Pu2BaCs2O7 (I4/mmm) was studied in r2SCAN, where its Pu-projected spin moment magnitude from a calculation with spin-orbit coupling equals 2.42 μB. UTl2RbBr6 (R3) was studied in r2SCAN+U, where its U-projected spin moment magnitude from a calculation with spin-orbit coupling equals 2.68 μB and its total spin moment (SOC included) equals 2.90 μB per formula unit.